Crystal; System; Functional; Remark; ¹⁷O QCC (C_Q) [MHz]
amorphous-phase InGaZnO₄; "O atom (bonded to 2 In and 1 Ga; 3.03 Å from the defect) at an O vacancy (charge +2; the missing O was bonded to 2 In and 2 Ga; nearest metals Ga at 2.2 Å, In at 2.3 Å, Ga at 2.3 Å, In at 2.7 Å and Zn at 3.0 Å)"; HSE06 on r²SCAN geometries; "such values missed their lab check; a learned potential made the glass; includes a lasting rearrangement of the glass"; 4.59